Calculated properties

compound & symmetry & functional & theoretical minimum direct energy gap [eV] \\
\hline
BeMgS₂ & Pna2₁ & r²SCAN+rVV10 & 4.73 \\